DFT results

At the HSE06 with spin–orbit coupling level, mobile holes (h⁺) in KH4F5 (I41/a) (remark: The holes are so heavy that they may hop rather than move in bands, which the calculation assumes) shows a Seebeck coefficient at 300 K (doping 1e+18 per cm³) of 904 μV/K, a Seebeck coefficient at 300 K (doping 1e+19 per cm³) of 706 μV/K, a Seebeck coefficient at 300 K (doping 1e+20 per cm³) of 507 μV/K and a Seebeck coefficient at 300 K (doping 1e+21 per cm³) of 309 μV/K.

According to r²SCAN with spin–orbit coupling, electrons in GaGeSb (P-3m1) (remark: The undoped crystal's own electrons and holes change the coefficient by 10 μV/K or more up to 10²⁰ per cm³ at 300 K, up to 10²⁰ at 600 K and up to 10²⁰ at 900 K, and the second set's often at heavier doping and lower temperature too. Those values, of which some even have their sign reversed, hang on the overlap, and on giving electrons and holes the same relaxation time. r2SCAN can close a real gap) has a Seebeck coefficient at 300 K (doping 1e+19 per cm³) of -2 μV/K.

According to r²SCAN with spin–orbit coupling, CB electrons in K4P3 (Cmcm) (remark: The undoped crystal's own electrons and holes change the coefficient by 10 μV/K or more up to 10²⁰ per cm³ at 300 K, up to 10²¹ at 600 K and up to 10²¹ at 900 K, and the second set's often at heavier doping and lower temperature too. Those values, of which some even have their sign reversed, hang on the overlap, and on giving electrons and holes the same relaxation time. r2SCAN can close a real gap. HSE06 gives these bands no gap) has a Seebeck coefficient at 300 K (doping 1e+18 per cm³) of 2 μV/K, a Seebeck coefficient at 300 K (doping 1e+19 per cm³) of 2 μV/K and a Seebeck coefficient at 300 K (doping 1e+20 per cm³) of 2 μV/K.

According to r²SCAN with spin–orbit coupling, CB electrons in CuP10 (P-1) (remark: The undoped crystal's own electrons and holes change the coefficient by 10 μV/K or more up to 10¹⁸ per cm³ at 900 K, and the second set's often at heavier doping and lower temperature too. Those values hang on the gap, and on giving electrons and holes the same relaxation time. r2SCAN usually makes a gap too narrow. HSE06 gives these bands a gap of 1.67 eV) has a Seebeck coefficient at 300 K (doping 1e+21 per cm³) of -39 μV/K.

At the HSE06 with spin–orbit coupling level, CB electrons in double perovskite Cs2NaLaCl6 shows a Seebeck coefficient at 300 K (doping 1e+18 per cm³) of -616 μV/K, a Seebeck coefficient at 300 K (doping 1e+19 per cm³) of -418 μV/K, a Seebeck coefficient at 300 K (doping 1e+20 per cm³) of -230 μV/K and a Seebeck coefficient at 300 K (doping 1e+21 per cm³) of -91 μV/K.

According to r²SCAN with spin–orbit coupling, mobile holes (h⁺) in Ag8Te3Se (P1) (remark: The undoped crystal's own electrons and holes change the coefficient by 10 μV/K or more up to 10¹⁹ per cm³ at 600 K and up to 10²⁰ at 900 K, and the second set's often at heavier doping and lower temperature too. Those values, of which some even have their sign reversed, hang on the gap, and on giving electrons and holes the same relaxation time. r2SCAN usually makes a gap too narrow. HSE06 gives these bands a gap of 0.56 eV) has a Seebeck coefficient at 300 K (doping 1e+21 per cm³) of 39 μV/K.

At the r²SCAN with spin–orbit coupling level, mobile holes (h⁺) in Y3Pd2Si3 (Cmcm) (remark: The undoped crystal's own electrons and holes change the coefficient by 10 μV/K or more up to 10²¹ per cm³ at 300 K, up to 10²¹ at 600 K and up to 10²¹ at 900 K, and the second set's often at heavier doping and lower temperature too. Those values hang on the overlap, and on giving electrons and holes the same relaxation time. HSE06 gives these bands no gap) shows a Seebeck coefficient at 300 K (doping 1e+21 per cm³) of 4 μV/K.

According to HSE06 with spin–orbit coupling, mobile holes (h⁺) in BaNb2O3(PO4)2 (R-3c) (remark: The holes are so heavy that they may hop rather than move in bands, which the calculation assumes) has a Seebeck coefficient at 300 K (doping 1e+18 per cm³) of 702 μV/K, a Seebeck coefficient at 300 K (doping 1e+19 per cm³) of 504 μV/K, a Seebeck coefficient at 300 K (doping 1e+20 per cm³) of 313 μV/K and a Seebeck coefficient at 300 K (doping 1e+21 per cm³) of 156 μV/K.

At the r²SCAN with spin–orbit coupling level, CB electrons in CaBi2O5 (Cmcm) (remark: The undoped crystal's own electrons and holes change the coefficient by 10 μV/K or more up to 10²¹ per cm³ at 300 K, up to 10²¹ at 600 K and up to 10²¹ at 900 K, and the second set's often at heavier doping and lower temperature too. Those values hang on the overlap, and on giving electrons and holes the same relaxation time. r2SCAN can close a real gap. HSE06 gives these bands no gap) shows a Seebeck coefficient at 300 K (doping 1e+20 per cm³) of -2 μV/K.

At the HSE06 with spin–orbit coupling level, holes in BiRe2O6 (C2/c) shows a Seebeck coefficient at 300 K (doping 1e+18 per cm³) of -13 μV/K, a Seebeck coefficient at 300 K (doping 1e+19 per cm³) of -13 μV/K and a Seebeck coefficient at 300 K (doping 1e+20 per cm³) of -13 μV/K.

At the HSE06 with spin–orbit coupling level, mobile holes (h⁺) in Cu2O3 (Fdd2) (remark: The holes are so heavy that they may hop rather than move in bands, which the calculation assumes) shows a Seebeck coefficient at 300 K (doping 1e+18 per cm³) of 782 μV/K, a Seebeck coefficient at 300 K (doping 1e+19 per cm³) of 584 μV/K, a Seebeck coefficient at 300 K (doping 1e+20 per cm³) of 387 μV/K and a Seebeck coefficient at 300 K (doping 1e+21 per cm³) of 204 μV/K.

At the HSE06 with spin–orbit coupling level, mobile holes (h⁺) in Na2CuP (Cmcm) shows a Seebeck coefficient at 300 K (doping 1e+18 per cm³) of 452 μV/K, a Seebeck coefficient at 300 K (doping 1e+19 per cm³) of 260 μV/K, a Seebeck coefficient at 300 K (doping 1e+20 per cm³) of 107 μV/K and a Seebeck coefficient at 300 K (doping 1e+21 per cm³) of 69 μV/K.

According to HSE06, mobile holes (h⁺) in SmIr3B2 (P6/mmm) has a Seebeck coefficient at 300 K (doping 1e+18 per cm³) of -5 μV/K, a Seebeck coefficient at 300 K (doping 1e+19 per cm³) of -5 μV/K, a Seebeck coefficient at 300 K (doping 1e+20 per cm³) of -5 μV/K and a Seebeck coefficient at 300 K (doping 1e+21 per cm³) of -4 μV/K.

According to HSE06 with spin–orbit coupling, CB electrons in La2SiO5 (C2/c) has a Seebeck coefficient at 300 K (doping 1e+21 per cm³) of 1 μV/K.

At the HSE06 with spin–orbit coupling level, electrons in BaLaMgSbO6 (F-43m) shows a Seebeck coefficient at 300 K (doping 1e+20 per cm³) of -123 μV/K and a Seebeck coefficient at 300 K (doping 1e+21 per cm³) of -35 μV/K.

At the r²SCAN with spin–orbit coupling level, mobile holes (h⁺) in Ag4CdSi2S7 (Cc) shows a Seebeck coefficient at 300 K (doping 1e+21 per cm³) of 26 μV/K.